Simulation summary

formula & space group & system & method & remark & result \\
\hline
hydroxylated wurtzite ZnO(10-10), with 3.0 terminal OH, 3.0 bridging OH and 3.0 H2O per nm² & - & O atom (in CHO2; bonded to C, and to Zn of the surface) of reacted HCOOH (split into CHO2 (on Zn) and H (on O)), coverage 0.75 per nm² & PBEsol ΔSCF on r2SCAN+rVV10 geometries & other products may be lower & O 1s core-level binding energy (CLBE, from the surface's pre-adsorption vacuum level, aligned to one measured peak) 536.54 eV; O 1s relative binding energy (substrate line set to zero) 1.50 eV \\
Mg-Zr co-doped wurtzite AlN with 16.7% Mg and 16.7% Zr on the cation sites & - & film orientation (0001), biaxial strain -2%, one Al₃₂Mg₈Zr₈N₄₈ SQS, switching path: uniform, via layered hexagonal & HSE06 on r2SCAN+rVV10 geometries & not checked against measurements & polarization switching barrier 387.7 meV per formula unit \\
Ge(100)-(2×1) with one OH and one H per dimer, all OH on the same side of the dimer row & - & reaction O-H* + MgCp2 → O-Mg(C5H5)* + CpH (first ligand exchange), 1.28 nm² slab cell & RPBE//r2SCAN+rVV10 & r2SCAN+rVV10 missed its lab check on barriers; a higher saddle may lie on the way & barrier height referenced to the adsorbed state -0.02 eV; transition-state energy relative to the separated reactants 0.73 eV; energy barrier of the reverse surface reaction, from adsorbed products 0.44 eV; effective energy barrier including the desorption step (largest climb from any state to any later state) 0.75 eV \\
monoclinic ZrO2 & P21/c & Hf on Zr's site next to Y on Zr's site, charge +1, spin 1, about C1 symmetry, nucleus: Zr with 7 O at 2.09 to 2.18 Å, 2.18 Å from the atom with the most spin & r2SCAN on HSE06 geometries & - & Voronoi spin population of the atom -0.032 electrons \\
amorphous GaZnO_x (Ga/Zn = 2/1) & - & Ga atom (bonded to 5 O at 1.84 to 2.02 Å), defect-free, melt-quenched sample 7 & HSE06 on r2SCAN geometries & such values missed their lab check; a learned potential made the glass & ⁷¹Ga quadrupolar coupling constant C_Q -18.0 MHz \\
orthorhombic Sb₂Se₃ & Pnma & interstitial Ni atom (Niᵢ) & r2SCAN+rVV10 with HSE06 band edges & a lower state may be missing & ZPL (e⁻ capture at q = +1) 0.75 eV; relaxation energy E_rel (electron capture, initial charge +1) 0.18 eV; average phonon energy ⟨ħω⟩ for electron trapping at a defect of charge +1 20 meV; lower bound on the Huang–Rhys factor S for electron capture in charge state +1 9.4; configuration-coordinate crossing-point barrier for electron capture by the +1 charge state 0.43 eV; FWHM at room temperature of the luminescence from electron capture by a centre of charge +1 0.24 eV \\
InGaZnO₄ & - & O PKA, layered structure with Ga/Zn ordering, lattice parameters b < a < c, bonded to 1 Ga and 3 In, 182-atom cell, 0 K, knock-on direction roughly 3° off [010], 43° away from the nearest bond direction, path passing 0.2 Å from the O atom 3.3 Å ahead, one trajectory after a 15.7 eV recoil & r2SCAN molecular dynamics & may be off, as a trajectory didn't conserve energy well & E_kin of the PKA at 312.19 fs 0.12 eV \\
bare Ta(110) following chlorine adsorption, 9.8 × 10¹⁴ cm⁻² Cl added & - & reaction HCl(g) → Cl(surface) + 1/2 H2(g), lateral cell area of 0.92 nm² & RPBE//r2SCAN+rVV10 & r2SCAN+rVV10 missed its lab check & mean energy of reaction for building up this coverage from zero -1.61 eV \\
diamond (C) & - & Ge-vacancy complex (Va_C–Ge_C), -1 charge state, S = 1/2, approximate C2h symmetry & r2SCAN on HSE06 geometries & - & net spin magnetization summed over all C sites 1.00 electrons; net spin magnetization summed over all Ge sites -0.01 electrons \\
hydroxylated (0001) surface of hexagonal La₂O₃ with 10.0 OH groups per nm² & - & surface O atom (bonded to H and 2 La, and to C of the adsorbate; 0.3 Å above the adsorbate-free surface's top heavy atom) beside intact adsorbed acetic acid, θ = 0.83 nm⁻² & HSE06 ΔSCF on r2SCAN+rVV10 geometries & its lab check passed, but had no case like this; one of several forms of this termination; the surface is metastable, as it has a lower form; the substrate's O line converged slowly; at best metastable, as a reacted form is lower; a bond of the surface opens; a little less sure, as it converged slowly & O 1s relative binding energy (substrate line set to zero) 4.10 eV \\
In-Ga-Zn oxide (amorphous, 3:2:1 metal atomic ratio) & - & In atom (bonded to 6 O; 3.66 Å from the defect) at an O vacancy holding one H (charge -1; as H on metal; the missing O was bonded to 1 In, 2 Ga and 1 Zn; nearest metals Ga at 1.8 Å, In at 1.9 Å, Ga at 2.3 Å, Zn at 2.3 Å and Ga at 3.5 Å) & HSE06 on r2SCAN geometries & such values missed their lab check, which had only other elements; a learned potential made the glass; metals trap two of the electrons, and in HSE06 such forms are almost never as stable as charge +1 & C_Q (e²qQ/h) of ¹¹⁵In -124 MHz \\
wurtzite AlN & P63mc & B on Al's site next to a vacancy of N, charge 0, spin 1/2, about Cs symmetry, nucleus: Al with 4 N at 1.88 to 1.91 Å, 2.87 Å from the atom with the most spin, mean of 2 alike, the lower in isotropic coupling's size of 2 such & r2SCAN on HSE06 geometries & - & ²⁷Al quadrupolar coupling constant 2.33 MHz; Voronoi spin population of the atom 0.014 electrons \\
cubic GaP & - & As dopant on a Ga site (As_Ga), charge -1, spin 1/2, about C3v symmetry, nucleus: P with 3 Ga at 2.32 Å, 3.17 Å from the atom with the most spin & DD-PBE0 on HSE06 geometries & a mean over unlike nuclei or directions; the isotropic part lacks core polarization & A_iso(³¹P) 109 MHz; axial hyperfine parameter b of phosphorus-31 (with A∥ = a + 2b) 6.38 MHz \\
AlSb:Ge (F-43m, [Ge] = 1.1×10²¹ cm⁻³, 6.25% of the Sb sublattice) & - & ordered neutral dopants, r2SCAN+rVV10 lattice parameters of the pristine host, spin-orbit coupling neglected & TASK on r2SCAN geometries & the same calculation in HSE06 missed its lab check & theoretical change in the gap between the host-like VBM and CBM on doping -0.059 eV \\
reaction NH₃* + O* → NH₂* + OH* on Sc/Si-terminated ScSi(010) (axes c < a < b) & - & - & harmonic transition-state theory on rev-vdW-DF2 & this method missed its lab check on barriers; a lower minimum lies just before the saddle & log10 of the site-normalized forward rate constant in s⁻¹ at unit coverages, 200 °C 9.0; log10 of the site-normalized forward rate constant in s⁻¹ at unit coverages, 300 °C 9.5; log10 of the site-normalized forward rate constant in s⁻¹ at unit coverages, 400 °C 9.8 \\
bare Au(111) surface & - & band of the rock of CH3 bonded to N (mixed with the antisymmetric N-C stretch of CH3 bonded to N; the 4th highest in wavenumber of 4 such; one mode per cell) at the reacting site after the step SiMe3(NMe2) → SiMe3* + NMe2*, lateral cell size 1.2 nm² & GGA-PBEsol & such values missed their lab check in r2SCAN+rVV10; the real surface's full reconstruction is left out; the product may have lower forms & harmonic vibrational frequency 997 cm⁻¹ \\
aqueous cleavage of the Si-Si bond of SiH(OH)-Si on an edge of a ten-atom cage cut from silicon and capped with H, as on a (100) face (a cluster model of silicon) by acid hydrolysis with H3O⁺ & - & microsolvated by 3 additional H2O, c(etchant) = 1 mol/L, direct path without an adduct & LC-ωPBE-D3(BJ)/SMD//B3LYP-D4 & this method missed its lab check; probably too high, as the hydronium must stay beside the bond & Gibbs energy change ΔG for forming the prereaction complex from the separated reactants at 25 °C 28.5 kJ mol⁻¹; first-step activation free energy measured from the separated reactants (Si–O formation with Si–Si scission and H transfer, 25 °C) 152.0 kJ mol⁻¹; G(intermediate) − G(separated reactants) at 25 °C (bond broken, new group on the center) 147.3 kJ mol⁻¹; ΔGPC relative to isolated reactants (T = 25 °C) -17.8 kJ mol⁻¹ \\
zinc-blende SiGe & - & vacancy-B pair (Va_Si–B_Si), atomically ordered alloy, net magnetization 1 μB/cell (q = 0), 2 μB/cell (q = -1) & HISS & the spin is unsure & mass-weighted structural difference ΔQ = (Σ mi ΔR_i²)^½ between charge states 0 and -1 2.18 amu^½ Å; largest atomic displacement between the 0 and -1 charge states 0.12 Å \\
dissociation step *COH → *OH + *C on the (110) facet of RuAl terminated by both Al and Ru & - & - & harmonic transition-state theory on rev-vdW-DF2 & this method missed its lab check on barriers & log10 of the rate constant of the forward reaction in s⁻¹ at 200 °C 3.9; log10 of the rate constant of the forward reaction in s⁻¹ at 300 °C 5.5; log10 of the rate constant of the forward reaction in s⁻¹ at 400 °C 6.5; lg(k_rev/s⁻¹) at 300 °C, site-normalised, unit coverages 0.7 \\
HfZrO₄ & Pc & La-C pair (La_Zr–C_O), polar orthorhombic phase, Hf and Zr in alternate (001) planes, charge 0, at a 3-fold site of O, C1 symmetry, local vibrational mode: the only one, mainly a stretch of O-C & RPBE at r2SCAN's lattice & its lab check passed, but had no case like this & harmonic frequency 923 cm⁻¹ \\
the aqueous cleavage of the Ge-Ge bond of GeH(GeH3)(OH)-GeH3 (a cluster model of germanium) by HF with H3O⁺ & - & 3 further explicit waters, etchant at 1 mol/L, its parts already together, an alternative to the lowest path found, direct path with no adduct & LC-ωPBE-D3(BJ)/SMD//B3LYP-D4 & this method missed its lab check; the vibrations don't confirm a saddle; ωB97M-V's barriers for Ge and SiGe are far above those from measured etch rates & activation free energy at 25 °C (largest rise from the reactants or any earlier minimum) 169.4 kJ mol⁻¹ \\
borophosphosilicate glass (Si₂₈B₆P₄O₇₅, B:P:Si = 3:2:14) & - & reaction Si-O + H2S → Si-SH + H-O of one molecule with one Si-O bond, attack on Si bonded to 4 O, cleaving one typical 1.62 Å bond to O that bridges 2 Si at 143° & r2SCAN+rVV10 & this method missed its lab check on reaction energies; the glass is a bond-switching model & net reaction energy E_rxn (reference: molecule in vacuum and empty glass matrix, negative values favorable) 1.59 eV \\
amorphous GaZnO_x (Ga/Zn = 1/2) & - & Ga atom (bonded to 4 O; 2.29 Å from the defect) at interstitial H (charge -1; as a hydroxyl; nearest metals Ga at 2.3 Å, Zn at 2.4 Å, Zn at 2.6 Å, Zn at 2.7 Å and Zn at 3.0 Å) & LAK on r2SCAN geometries & such values missed their lab check; a learned potential made the glass; metals trap two of the electrons, and in HSE06 such forms are almost never as stable as charge +1; includes a lasting rearrangement of the glass & ⁷¹Ga quadrupolar coupling constant C_Q 18.6 MHz \\
amorphous InZnO_x (In/Zn = 2/1) & - & O atom (bonded to 3 In and 1 Zn; 3.26 Å from the defect) at an O vacancy holding one H (charge +1; as H on metal; the missing O was bonded to 3 In; nearest metals In at 2.0 Å, In at 2.3 Å, In at 3.4 Å, In at 3.6 Å and In at 3.8 Å) & r²SCAN & not checked against measurements; a learned potential made the glass; without the cell's charged background, about 0.2 eV higher per unit of positive charge; with the core hole its sign may differ & initial-state contribution to the O 1s binding energy shift from the average over O atoms in the defect-free film -0.23 eV; initial-state O 1s core-level binding energy shift relative to the same atom in the defect-free structure 0.02 eV \\
interfacial O-vacancy–NH complex at the monoclinic HfO₂(001)/amorphous SiO₂ interface & - & located in the monoclinic-phase HfO₂, 0.2 Å off interface #1 & r²SCAN & one site in one model; not checked against measurements & NH binding energy (positive = bound) vs. the free radical, charge state +1 before and after 4.96 eV; NH binding energy (positive = bound) vs. the free radical, charge state 0 before and after 6.82 eV; binding energy (positive if bound) relative to a free NH radical (Fermi level at the CBM of monoclinic HfO2) 6.71 eV \\
gaseous Si(NCO) & - & name: (isocyanato)silicon & binary-encounter-Bethe (BEB) theory on G0W0 levels//ωB97X-D3(BJ) & not checked against measurements & energy of the electron-impact ionisation cross-section maximum 72 eV \\
magnesium grain-boundary diffusion along the CSL Σ5 (310)[001] symmetric tilt boundary in face-centred cubic copper & - & - & r²SCAN & this method missed its lab check; may depend on the cell's width & diffusion activation energy along [001], including any defect formation 1.66 eV; activation energy in the easiest direction minus the bulk value -0.12 eV; effective boundary activation energy with segregation, Qgb + E_seg, minus the bulk activation energy (lowest-Q direction) -1.05 eV \\
substitutional carbon (C_O) near the interface in an amorphous HfO₂-on-InGa₃Zn₂O₈ stack, both layers amorphous & - & z = 6.8 Å into amorphous InGa₃Zn₂O₈, with z = 0 at interface 2 & r²SCAN & one site in one model; one charge is only metastable; the glass itself may hold the carrier; includes a wider rearrangement of the stack; an unsure charge correction; its depth differs with its charge; the same calculation in HSE06 missed its lab check & (+4/+3) charge transition level above the VBM of amorphous InGa₃Zn₂O₈ 2.56 eV \\
alpha-Al₂O₃ & - & Zr-C pair (Zr_Al–C_O), charge -1, atom: C with 3 Al at 1.86 to 1.95 Å and 1 Zr at 1.96 Å, part of the defect & r²SCAN & - & net Bader charge on C in the ground state -2.41 e \\
Si & Fd-3m & O substituting for Si at the 90° Shockley partial, Burgers vector 1/6⟨112⟩, line along ⟨110⟩, glide plane (111), core structure: glide set, with the double-period reconstruction, one defect per 15.4 Å of line & r²SCAN & - & nearest-neighbor distance of O at the dislocation core, charge state 0 1.67 Å; Löwdin atomic charge of O at the dislocation core (defect charge state 0) -0.78 e; distance from the dislocation core center to the most stable site, q = 0 1.1 Å; excess Voronoi volume of its most stable site in the clean dislocation core, for charge state 0 0.8 % \\
gas-phase formation of Hf(CH₃)₃Cl and Al(CH₃)₂Cl from Hf(CH₃)₂Cl₂ and Al(CH₃)₃ via ligand exchange & - & - & ωB97M-V//ωB97X-D3(BJ) & not checked against measurements & heat of reaction ΔH at 298 K 34.3 kJ mol⁻¹; reaction free energy ΔG at 100 °C and 1 bar 27.5 kJ mol⁻¹; reaction free energy ΔG at 200 °C and 1 bar 25.8 kJ mol⁻¹; reaction free energy ΔG at 300 °C and 1 bar 24.1 kJ mol⁻¹; reaction free energy ΔG at 400 °C and 1 bar 22.4 kJ mol⁻¹ \\
In-Ga-Zn oxide (amorphous, 5:1:6 metal atomic ratio) & - & O atom (bonded to 1 In, 1 Ga and 2 Zn; 2.98 Å from the defect) at an O vacancy (charge 0; the missing O was bonded to 4 Zn; nearest metals Zn at 1.6 Å, Zn at 1.6 Å, Zn at 1.7 Å, Zn at 2.1 Å and Ga at 3.5 Å) & LAK on r2SCAN geometries & such values missed their lab check; a learned potential made the glass & C_Q(¹⁷O) 1.99 MHz \\